[DD-RSH-CAM] bixbyite In2O3 [Ia-3], Be on In's site, on the 24d site with 6 O neighbours at a mean 2.19 Å: distance from the Be atom to its nearest neighbour, O (charge -1) = 1.61 Å, displacement of the Be atom from the lattice site (charge -1) = 0.87 Å